Within r2SCAN-D4//ωB97X-D3(BJ), the gas-phase ion-pair formation e⁻ + GeOI → GeI⁺ + O⁻ + e⁻ (remark: not checked against measurements) is found to have an Eth (thermochemical, 0 K) of 10.19 eV. Within r2SCAN-D4//ωB97X-D3(BJ), the P(OH)⁺ + H + 2e⁻ channel in electron ionization of gaseous PH(OH) (remark: not checked against measurements) is found to have an Eth (thermochemical, 0 K) of 11.65 eV. the gas-phase dissociative ionization e⁻ + GeMeI2 → GeI2 + CH3⁺ + 2 e⁻ was studied in CCSD(T)//ωB97X-D3(BJ) (remark: not checked against measurements), where its Eth (thermochemical, 0 K) equals 11.23 eV. Within B2GP-PLYP-D3(BJ)//ωB97X-D3(BJ), the CF₃OCF₂⁺ + F + 2e⁻ channel in electron ionization of gaseous CF₃OCF₃ (parent molecule: bis(trifluoromethyl) ether) (remark: this method's mean absolute error is over its lab check's limit) is found to have an Eth (thermochemical, 0 K) of 13.41 eV. the gas-phase dissociative ionization e⁻ + InMe3(NH3) → InMe2(NH3)⁺ + CH3 + 2 e⁻ was studied in ωB97M-V//ωB97X-D3(BJ) (remark: not checked against measurements), where its Eth (thermochemical, 0 K) equals 7.89 eV. Within ωB97M-V//ωB97X-D3(BJ), gas-phase dissociative attachment (e + In(O₂CH)₃ → O₂CH⁻ + In(O₂CH)₂) (remark: not checked against measurements) is found to have an Eth (thermochemical, 0 K) of 0.72 eV. Within ωB97M-V//ωB97X-D3(BJ), the gas-phase dissociative electron attachment e⁻ + Si(nBu)F3 → Si(nBu)F2⁻ + F (remark: not checked against measurements) is found to have an Eth (thermochemical, 0 K) of 5.33 eV. the gas-phase electron-impact dissociative ionization Te(NH₂)₂ + e⁻ → NH₂⁺ + Te(NH₂) + 2e⁻ was studied in PBE0-D3(BJ)//ωB97X-D3(BJ) (remark: not checked against measurements), where its Eth (thermochemical, 0 K) equals 13.34 eV. Within r2SCAN-D4//ωB97X-D3(BJ), the gas-phase dissociative ionization e⁻ + iPr-fmd → (CH3)2CHNCNCH(CH3)2 + H⁺ + 2 e⁻ (parent molecule: the neutral radical of the N,N'-diisopropylformamidinato ligand) (remark: not checked against measurements) is found to have an Eth (thermochemical, 0 K) of 15.10 eV. the gas-phase ion-pair formation e⁻ + TeHPh → TeH⁻ + Ph⁺ + e⁻ was studied in ωB97M-V//ωB97X-D3(BJ) (remark: not checked against measurements), where its Eth (thermochemical, 0 K) equals 8.75 eV. Within PBE0-D3(BJ)//ωB97X-D3(BJ), the gas-phase ion-pair formation e⁻ + WCp(NO) → WCp⁺ + NO⁻ + e⁻ (remark: not checked against measurements; a ground state's spin is unsure) is found to have an Eth (thermochemical, 0 K) of 9.96 eV. Within CCSD(T)//ωB97X-D3(BJ), the gas-phase dissociative electron attachment e⁻ + TiCl3(OMe) → TiCl3⁻ + OCH3 (remark: not checked against measurements; a large triples correction) is found to have an Eth (thermochemical, 0 K) of 2.36 eV. Within PBE0-D3(BJ)//ωB97X-D3(BJ), the gas-phase dissociative ionization e⁻ + AlH2Ph → AlH2 + Ph⁺ + 2 e⁻ (remark: not checked against measurements) is found to have an Eth (thermochemical, 0 K) of 12.04 eV. Within PBE0-D3(BJ)//ωB97X-D3(BJ), the gas-phase dissociative ionization e⁻ + HNCO → CO⁺ + NH + 2 e⁻ (parent molecule: isocyanic acid) is found to have an Eth (thermochemical, 0 K) of 18.03 eV. Within PBE0-D3(BJ)//ωB97X-D3(BJ), the gas-phase dissociative ionization e⁻ + Zr(iPr)(OMe)3 → Zr(iPr)(OMe)2 + OCH3⁺ (rearranged) + 2 e⁻ (remark: not checked against measurements) is found to have an Eth (thermochemical, 0 K) of 12.22 eV. the gas-phase dissociative electron attachment e⁻ + SnCl4(PMe3) → SnCl4⁻ + PMe3 was studied in r2SCAN-D4//ωB97X-D3(BJ) (remark: not checked against measurements), where its Eth (thermochemical, 0 K) equals -1.60 eV. Within r2SCAN-D4//ωB97X-D3(BJ), the gas-phase ion-pair formation e⁻ + Me2NNH2 → CH3N(CH2)NH2⁺ + H⁻ + e⁻ (parent molecule: 1,1-dimethylhydrazine) (remark: not checked against measurements) is found to have an Eth (thermochemical, 0 K) of 8.70 eV. the gas-phase electron-impact dissociative ionization Ru(C₂H₄)(CO) + e⁻ → CO⁺ + Ru(C₂H₄) + 2e⁻ was studied in CCSD(T)//ωB97X-D3(BJ) (remark: not checked against measurements; some of this molecule's thresholds have a large triples correction; a ground state's spin is unsure), where its Eth (thermochemical, 0 K) equals 16.11 eV. Within B2GP-PLYP-D3(BJ)//ωB97X-D3(BJ), the gas-phase dissociative ionization e⁻ + InMe2(CH2SiMe3) → InMe(CH2SiMe3) + CH3⁺ + 2 e⁻ (remark: not checked against measurements) is found to have an Eth (thermochemical, 0 K) of 12.40 eV. dissociative electron attachment to gas-phase C₆F₁₂O yielding CF₃CFC(O)CF(CF₃)₂⁻ + F (parent molecule: perfluoro(2-methyl-3-pentanone)) was studied in ωB97M-V//ωB97X-D3(BJ) (remark: not checked against measurements), where its Eth (thermochemical, 0 K) equals 1.15 eV. Within PBE0-D3(BJ)//ωB97X-D3(BJ), the gas-phase dissociative ionization e⁻ + AlMe(OH2) → AlMe⁺ + H2O + 2 e⁻ (remark: not checked against measurements) is found to have an Eth (thermochemical, 0 K) of 7.95 eV. Within r2SCAN-D4//ωB97X-D3(BJ), the gas-phase ion-pair formation e⁻ + EtSH → CH2CH2SH⁺ (rearranged) + H⁻ + e⁻ (parent molecule: ethanethiol) (remark: not checked against measurements) is found to have an Eth (thermochemical, 0 K) of 10.16 eV. the gas-phase ion-pair formation e⁻ + MoO2Et → Mo(O)Et⁺ (rearranged) + O⁻ + e⁻ was studied in CCSD(T)//ωB97X-D3(BJ) (remark: not checked against measurements; some of this molecule's thresholds have a large triples correction; a ground state's spin is unsure), where its Eth (thermochemical, 0 K) equals 12.66 eV. the gas-phase dissociative electron attachment e⁻ + EtCOOH → CH3CH2CO + OH⁻ (parent molecule: propionic acid) was studied in B2GP-PLYP-D3(BJ)//ωB97X-D3(BJ) (remark: not checked against measurements), where its Eth (thermochemical, 0 K) equals 2.83 eV. the gas-phase dissociative electron attachment e⁻ + SeH(NHMe) → SeH⁻ + NHMe was studied in CCSD(T)//ωB97X-D3(BJ) (remark: not checked against measurements), where its Eth (thermochemical, 0 K) equals 0.07 eV. Within r2SCAN-D4//ωB97X-D3(BJ), the gas-phase dissociative ionization e⁻ + SiCl2(NHMe2) → SiCl2 + HNMe2⁺ + 2 e⁻ (remark: not checked against measurements) is found to have an Eth (thermochemical, 0 K) of 9.16 eV. Within PBE0-D3(BJ)//ωB97X-D3(BJ), the gas-phase dissociative ionization e⁻ + La(CF3)2 → La(CF3) + CF3⁺ + 2 e⁻ (remark: not checked against measurements; the neutral has a lower form) is found to have an Eth (thermochemical, 0 K) of 12.22 eV. Within r2SCAN-D4//ωB97X-D3(BJ), the gas-phase dissociative electron attachment e⁻ + Hf(NHMe)(OMe)3 → Hf(NHMe)(OMe)2⁻ + OCH3 (remark: not checked against measurements) is found to have an Eth (thermochemical, 0 K) of 4.73 eV. Within B2GP-PLYP-D3(BJ)//ωB97X-D3(BJ), neutral loss of CO on electron ionization of gaseous Ni(CO)(N₂) (products: Ni(N₂)⁺ + CO + 2 e⁻) (remark: not checked against measurements) is found to have an Eth (thermochemical, 0 K) of 10.58 eV. Within B2GP-PLYP-D3(BJ)//ωB97X-D3(BJ), the gas-phase dissociative electron attachment e⁻ + InMe(NiPr2) → InMe + NiPr2⁻ (remark: not checked against measurements) is found to have an Eth (thermochemical, 0 K) of 0.34 eV. Within ωB97M-V//ωB97X-D3(BJ), the gas-phase ion-pair formation e⁻ + HfCpF → HfF⁺ + Cp⁻ + e⁻ (remark: not checked against measurements; spin-contaminated) is found to have an Eth (thermochemical, 0 K) of 9.63 eV. Within r2SCAN-D4//ωB97X-D3(BJ), the Ir(NH₂)⁺ + F + 2e⁻ channel in electron ionization of gaseous IrF(NH₂) (remark: not checked against measurements; a ground state's spin is unsure) is found to have an Eth (thermochemical, 0 K) of 12.98 eV.